{"formula": "Heusler LiAg2In", "sg": "Fm-3m", "case": "(001) top surface, current in that plane and perpendicular to [110], single crystal with fully diffuse surfaces", "xc": "r²SCAN + a Boltzmann size-effect model", "remark": "not checked against measurements; its bulk resistivity comes from a calculation that missed its lab check", "ρ_film (5 nm, 295 K) [μΩ·cm]": 17.8, "ρ_film (10 nm, 295 K) [μΩ·cm]": 12.8, "ρ_film (20 nm, 295 K) [μΩ·cm]": 10.0}